Computed values

formula  space group  system  theory  remark  result  measured
SrCa2Te3  P-3m1  -  r2SCAN meta-GGA  -  compression modulus 38 GPa  -
MoRh3Ga2  P4/mmm  -  GGA-PBEsol  -  calculated E_gap 0.00 eV  -
HfRuFeAl  F-43m  -  HSE06 hybrid DFT  -  V/N 14.8 Å³ per atom  -
Zr2NbN  P6_3/mmc  -  MS-PBEl  -  electronic density of states near the Fermi level (within about 0.2 eV) 0.906 states/eV per atom  -
BaAuP  I41md  -  PET-OMat-S (machine-learned potential)  -  V/N 26.2 Å³ per atom  -
K2PdO3  C2/m  -  GGA-PBEsol  -  V/N 13.8 Å³ per atom  -
alpha-Li2O  -  -  GGA-PBEsol  -  calculated E_gap 4.86 eV  band gap 8.0 eV (single crystal)
AuGeTe4  C2/m  +1.2% biaxial strain in the (010) plane  MACE-MPA-0 (machine-learned potential)  -  V/N 28.7 Å³ per atom  -
CsKTl2Pb2  P4mm  -  GGA-PBEsol  without LO-TO splitting  ω_max(Γ) 98 cm⁻¹  -
Na2BeS2  Ibam  -  GGA-PBEsol  -  compression modulus 40 GPa  -
Cs2HgGeSe4  I-4  -  PET-OMAD-S (machine-learned potential)  -  lowest optical-branch frequency at the BZ center (negative for an imaginary mode) 22.31 cm⁻¹  -
AgMgCuSe2  P2/c  -  rev-vdW-DF2  doubtful: it includes the strain energy of another functional's geometry  E_f -0.46 eV atom⁻¹  -